Crystal & Functional & Remark & Result \\
\hline
amorphous S₀.₇₃Ge₀.₂₇ & r²SCAN+D3 & a learned potential made the glass & formation energy per atom (ΔE_f) -0.217 eV/atom \\
amorphous BCNH (atomic ratio B:C:N:H = 22:8:22:48, 1.651 g/cm3) & r2SCAN meta-GGA & a learned potential made the glass & zero-frequency dielectric constant 4.47 \\
amorphous S₀.₅As₀.₄₅Se₀.₀₅ & r2SCAN meta-GGA & a learned potential made the glass & zero-frequency dielectric constant 9.21 \\
amorphous Si₀.₄₃₅Al₀.₄₀₅Y₀.₁₆Ox & r2SCAN meta-GGA & a learned potential made the glass & formation energy per atom (ΔE_f) -3.132 eV/atom \\
amorphous Sb26Ge24Si18Te32 & r²SCAN+rVV10 & a learned potential made the glass & density (d) 5.221 g/cm^3; Young's modulus 35.0 GPa; mean coordination number (MCN) 3.15; mean bond length 2.641 Å; formation energy per atom (E_form) 0.0984 eV/atom \\
amorphous silicon tantalum lanthanum oxynitride (Si₀.₃₅Ta₀.₃₅La₀.₃O₁.₀₁₂N₀.₆₇₅) & a learned potential & - & mass per unit volume 6.062 g/cm^3; atom density 69.84 atoms/nm³; average cation coordination number 5.477 \\
amorphous La₀.₅Hf₀.₃₅Pb₀.₁₅Ox & r2SCAN meta-GGA & a learned potential made the glass & zero-frequency dielectric constant 23.2 \\
amorphous Si45Ta45La10 oxynitride with 34% N & r2SCAN meta-GGA & a learned potential made the glass & formation energy per atom (ΔE_f) -2.288 eV/atom \\
amorphous Ge48Se47Te5 & r²SCAN with HSE06's shift & a learned potential made the glass & index of refraction at 1550 nm 3.540 \\
amorphous Al₀.₁₉Te₀.₈₁Ox & r²SCAN+rVV10 & a learned potential made the glass & density (d) 5.199 g/cm^3; Young's modulus 50.2 GPa; average cation coordination number 4.06; mean bond length 1.918 Å; formation energy per atom (E_form) -1.43 eV/atom \\
amorphous Ni₀.₅B₀.₃₅W₀.₁₅ & r2SCAN meta-GGA & a learned potential made the glass & density (d) 10.35 g/cm^3; mean coordination number (MCN) 11.3; mean bond length 2.371 Å; formation energy per atom (E_form) -0.0853 eV/atom \\
amorphous Se₀.₄₅Sb₀.₃₅As₀.₁₅S₀.₀₅ & r²SCAN+rVV10 & a learned potential made the glass & density (d) 5.088 g/cm^3; Young's modulus 20.3 GPa; mean coordination number (MCN) 2.62; mean bond length 2.613 Å; formation energy per atom (E_form) -0.117 eV/atom \\
amorphous Se₀.₅Sb₀.₂₅Sn₀.₁₅Ag₀.₁ & r²SCAN+rVV10 & a learned potential made the glass & density (d) 5.797 g/cm^3; Young's modulus 25.6 GPa; mean coordination number (MCN) 3.28; mean bond length 2.738 Å; formation energy per atom (E_form) -0.207 eV/atom \\
amorphous S₀.₆As₀.₂₅Ga₀.₁₅ & a learned potential & - & mass per unit volume 3.127 g/cm^3; atom density 38.88 atoms/nm³; average CN 2.627 \\
amorphous Mg₀.₃₈Si₀.₃₂Al₀.₃Ox & r²SCAN+rVV10 & a learned potential made the glass & density (d) 2.846 g/cm^3; Young's modulus 108 GPa; average cation coordination number 4.41; mean bond length 1.838 Å; formation energy per atom (E_form) -3.06 eV/atom \\
amorphous Ti₀.₅₁Bi₀.₃₆La₀.₁₃Ox & r²SCAN+rVV10 & a learned potential made the glass & density (d) 6.385 g/cm^3; Young's modulus 88.1 GPa; average cation coordination number 5.85; mean bond length 2.178 Å; formation energy per atom (E_form) -2.76 eV/atom \\
amorphous Si59Y30Al11 oxynitride with 59% N & r2SCAN meta-GGA & a learned potential made the glass & zero-frequency dielectric constant 11.8 \\
amorphous Se₀.₅As₀.₃₁Ge₀.₁₉ & r²SCAN+D3 & a learned potential made the glass & formation energy per atom (ΔE_f) -0.0803 eV/atom \\
amorphous Ge10S50Te40 & r²SCAN with HSE06's shift & a learned potential made the glass; this method failed a lab check: Tauc gap, between like materials & computed Tauc-plot optical bandgap 0.834 eV \\
amorphous Si₀.₈₈Al₀.₀₇B₀.₀₅Ox & r²SCAN+rVV10 & a learned potential made the glass & density (d) 2.227 g/cm^3; Young's modulus 68.1 GPa; average cation coordination number 3.95; mean bond length 1.618 Å; formation energy per atom (E_form) -2.96 eV/atom \\
amorphous hafnium aluminum silicon oxynitride (Hf₀.₆₈Al₀.₁₇Si₀.₁₅O₀.₇₆₆N₀.₇₆₆) & r²SCAN+rVV10 & a learned potential made the glass & density (d) 8.105 g/cm^3; Young's modulus 158 GPa; average cation coordination number 5.31; mean bond length 2.051 Å; formation energy per atom (E_form) -2.49 eV/atom \\
amorphous Si₀.₅₈B₀.₂₄Ge₀.₁₈Ox & r²SCAN with HSE06's shift & a learned potential made the glass & computed Tauc-plot optical bandgap 5.92 eV; index of refraction at 633 nm 1.504 \\
amorphous silicon boron oxynitride (Si₀.₉₂B₀.₀₈O₁.₄₇₄N₀.₃₂₄) & r2SCAN meta-GGA & a learned potential made the glass & zero-frequency dielectric constant 4.43 \\
amorphous Si₀.₅K₀.₃B₀.₁₂P₀.₀₈Ox & r2SCAN meta-GGA & a learned potential made the glass & zero-frequency dielectric constant 5.64 \\